Crystal & Space group & System & Method & Remark & Result \\
\hline
a-SiO$_{2}$ with 4.1 surface OH sites per nm² & - & gain peak (mostly the Si-O stretch of OH bonded to Si) in the infrared difference spectrum (after less before, reacting groups only, field normal to the surface, 20 cm-1 line width) of the step (O)2Hf(NEtMe)2* + H2O → (O)2Hf(NEtMe)(OH)* + HNEtMe (earlier: Hf(NEtMe)4 binds at O-H and loses NEtMe as HNEtMe, then the grafted group loses NEtMe as HNEtMe to another O-H), lateral cell size 1.5 nm² & r²SCAN+rVV10 & such values missed their lab check in r2SCAN+rVV10; one small patch, and a learned potential made the glass; the product may have lower forms & harmonic frequency 1018 cm⁻¹ \\
monoclinic IGZO & #10 & $\mathrm{O_{i}}$–$\mathrm{Al_{Zn}}$ complex, ordered-cation model, N↑ − N↓ equivalent to 1 μB at q = 0 and 0 μB at q = -1 & HISS & one charge is never the lowest (negative U) & ΔQ (0/-1) 3.94 amu^½ Å; peak atomic displacement for the 0/-1 charge-state pair 0.33 angstrom \\
Mo((CH3)3CN)2Cl2 adsorbed on Mo(110) precovered with 14.3 Zn per nm² & - & simulation cell of 1.75 nm² in the surface plane & RPBE//rev-vdW-DF2 & the same calculation in rev-vdW-DF2 missed its lab check on clean surfaces; an adsorbed state may be short-lived; it may split as it lands; the clean surface was searched harder than the layer & ΔΔE_ads vs. clean surface (positive = weaker binding) 3.16 eV \\
bixbyite yttrium oxide & - & $\mathrm{Zn_{i}}$ diffusion, path: the lowest for long-range travel, charge +2 & DFT-r2SCAN & not checked against measurements & diffusion barrier 0.78 eV; activation volume for migration (positive when the barrier increases with pressure) -3.3 Å³; lowest slope of migration energy vs. tensile biaxial strain in the (001) plane among hop orientations -12 meV/%; maximum ∂E$_{m}$/∂ε$_{biax}$ over orientations, (001) plane, tensile strain positive 63 meV/%; smallest signed change in migration barrier per unit tensile strain over all orientations, uniaxial stress along [110] -39 meV/%; (∂E$_{m}$/∂ε)_max over orientations, uniaxial stress along [110], tension positive 77 meV/% \\